Simulation summary

According to GGA-PBEsol, SrPH (R3m, no. 160) has a conduction-band effective mass of 0.37 mₑ.
According to r²SCAN, K2TiH6 (P-62m) has a conduction-band effective mass of 2.28 mₑ.